Simulation summary

[r2SCAN + SOC + Boltzmann transport with a constant relaxation time] RhScSi [Pnma], structure optimized with r2SCAN, axes chosen so that c > a > b (remark: the same calculation in r2SCAN missed its lab check on Hall coefficients for a constant mean free path; the mean Hall coefficient's sign depends on the scattering that is assumed): ordinary weak-field Hall coefficient at 295 K (negative if electron-like) (field along a) = 2.34 ×10⁻¹⁰ m³/C, ordinary weak-field Hall coefficient at 295 K (negative if electron-like) (field along b) = 1.67 ×10⁻¹⁰ m³/C, ordinary weak-field Hall coefficient at 295 K (negative if electron-like) (field along c) = -3.21 ×10⁻¹⁰ m³/C, ordinary weak-field Hall coefficient at 295 K (negative if electron-like) (averaged over directions) = 0.267 ×10⁻¹⁰ m³/C
[PBEsol + Boltzmann transport with a constant mean free path] Pd5SnSi [P4/mmm], r2SCAN structure (remark: the same calculation in r2SCAN missed its lab check): ordinary weak-field Hall coefficient at 295 K (negative if electron-like) (field along a) = 3.89 ×10⁻¹⁰ m³/C, ordinary weak-field Hall coefficient at 295 K (negative if electron-like) (field along c) = 4.56 ×10⁻¹⁰ m³/C, ordinary weak-field Hall coefficient at 295 K (negative if electron-like) (averaged over directions) = 4.11 ×10⁻¹⁰ m³/C
[LAK + Boltzmann transport with a constant relaxation time] In₂Au₂Sr [Pnma], structure optimized with r2SCAN, axes chosen so that c > a > b (remark: the same calculation in r2SCAN missed its lab check on Hall coefficients for a constant mean free path): ordinary weak-field Hall coefficient at 295 K (negative if electron-like) (field along a) = 1.61 ×10⁻¹⁰ m³/C, ordinary weak-field Hall coefficient at 295 K (negative if electron-like) (field along b) = -0.957 ×10⁻¹⁰ m³/C, ordinary weak-field Hall coefficient at 295 K (negative if electron-like) (field along c) = 3.58 ×10⁻¹⁰ m³/C, ordinary weak-field Hall coefficient at 295 K (negative if electron-like) (averaged over directions) = 1.41 ×10⁻¹⁰ m³/C
[PBEsol + Boltzmann transport with a constant relaxation time] beta-SrSi2 [I41/amd], r2SCAN structure (remark: the same calculation in r2SCAN missed its lab check on Hall coefficients for a constant mean free path; a component's sign depends on the scattering that is assumed): ordinary weak-field Hall coefficient at 295 K (negative if electron-like) (field along a) = 2.95 ×10⁻¹⁰ m³/C, ordinary weak-field Hall coefficient at 295 K (negative if electron-like) (field along c) = 0.517 ×10⁻¹⁰ m³/C, ordinary weak-field Hall coefficient at 295 K (negative if electron-like) (averaged over directions) = 2.14 ×10⁻¹⁰ m³/C